Simulation summary

r²SCAN+rVV10 predicts that P63/mmc GaS(0001) on Fm-3m HfO2(111), fit 2 has a work of separation per unit area of 0.285 J/m^2, a closest atomic contact across the interface of 3.08 angstrom and an interface dipole barrier of -0.0891 eV.
r2SCAN meta-GGA predicts that a stack with a mixed oxide of thorium (75%) and lithium (25%) between amorphous SiO$_{2}$ and amorphous HfO$_{2}$ (remark: a learned potential made the glass) has a shift in threshold voltage of -0.634 V, an increase in stack thickness of 2.61 angstrom and an energy per cation with respect to the bulk crystalline oxide of 0.253 eV.
r²SCAN+rVV10 with HSE06 band edges predicts that Fm-3m Mg2Si(110) on Fm-3m NaI(110) has a VBM of Mg$_{2}$Si relative to NaI of 3.24 eV and a CBM of Mg$_{2}$Si relative to NaI of -0.695 eV.
r²SCAN+rVV10 with HSE06 band edges gives a film of tin (110) [I4$_{1}$/amd] on strontium sulfide (100) [Fm$\bar{3}$m], coincidence cell 2 (remark: this method failed a lab check: a barrier's change between two metals on one substrate) an n-type Schottky barrier of 1.64 eV and a p-type Schottky barrier of 1.77 eV.
r²SCAN+rVV10 gives scandium nitride (100) [Fm$\bar{3}$m]/calcium magnesium nitride (0001) [P$\bar{3}$m1] a work of separation per unit area of 1.13 J/m^2, a closest atomic contact across the interface of 2.20 angstrom and an interface dipole barrier of 0.116 eV.
r²SCAN+rVV10 gives LaZn$_{5}$ (0001) [P6/mmm]/germanium (100) [Fd$\bar{3}$m], coincidence cell 4 a closest atomic contact across the interface of 2.38 angstrom and an interface dipole barrier of 0.0699 eV.
r²SCAN+rVV10 gives zirconium carbide (100) [Fm$\bar{3}$m]/thallium chloride (100) [Pm$\bar{3}$m] (remark: this method failed a lab check: work of separation) a work of separation per unit area of 0.404 J/m^2.
r²SCAN+rVV10 predicts that a two-layer MgPSe$_{3}$ slab has a normal stiffness of 43.1 GPa/nm, a k$_{s}$ of 13.2 GPa/nm and a spacing between the closest atomic planes of the two layers of 3.34 angstrom.